amorphous SiO₂ surface bearing 4.1 OH groups per nm², octylphosphonic acid adsorbed, 2.90 nm² cell, gas at 10 Pa
functional: transition-state theory on HSE06-D3(BJ)//r2SCAN+rVV10
remark: not checked against measurements; one patch of a glass that a learned potential made; the slab has a lower form
log10(equilibrium coverage) of the molecularly adsorbed species at 250 °C, as a fraction of sites and with reactions neglected: -0.1